Computed values

According to DFT-r2SCAN, substitutional zinc (Zn_Al) near the interface in an amorphous Al₂O₃-on-InGaZn₄O₇ stack, both layers amorphous (0.4 Å deep in the a-InGaZn₄O₇ layer measured from interface 1, bonded to 5 O) (remark: one site in one model; shallow levels aren't counted) has a preferred charge state for a Fermi level at the valence band top of amorphous InGaZn₄O₇ of 0.00 e and a stable charge state with the Fermi level at the conduction band minimum of a-InGaZn₄O₇ of -1 e.
At the HISS level, substitutional zinc (Zn_Hf) near the interface in an amorphous HfO₂-on-InGaZn₄O₇ stack, both layers amorphous (1.0 Å deep in the a-HfO₂ layer measured from interface 1, bonded to 5 O) (remark: one site in one model; shallow levels aren't counted) shows a preferred charge state for a Fermi level at the valence band top of amorphous InGaZn₄O₇ of 2 e and a stable charge state with the Fermi level at the conduction band minimum of a-InGaZn₄O₇ of -2 e.